First-principles data

mTASK gives Pb₂Hg₂SSe₃ [No. 156] a calculated VBM–CBM gap of 1.0 eV.